DFT results

## silver zinc iodide (Ag2ZnI4) (P-42m)
GFN1-xTB (tight binding) results
directionally averaged hole effective mass (harmonic mean): 0.898 mₑ
Hill shear modulus: 7.09 GPa
E_VRH: 18.46 GPa
stiffness matrix element C11: 21.22 GPa
stiffness matrix element C12: 10.79 GPa

## Ba3Zn3SbAs2H3 (R3)
r2SCAN+SOC results
directionally averaged hole effective mass (harmonic mean): 0.407 mₑ

## RbGaBrCl2 (P1)
r2SCAN+D3(BJ)-ATM results
remark: doubtful
directionally averaged hole effective mass (harmonic mean): 2.322 mₑ

## NaCu3O2 (P-3m1)
TASK results
directionally averaged hole effective mass (harmonic mean): 0.947 mₑ